DFT results

Calculations on dissociative electron attachment to gas-phase Cu(OAc)2 yielding rearranged Cu(OAc)⁻ and OAc with PBE0-D3(BJ)//ωB97X-D3(BJ) (remark: not checked against measurements) yield a thermochemical threshold at 0 K of 2.42 eV.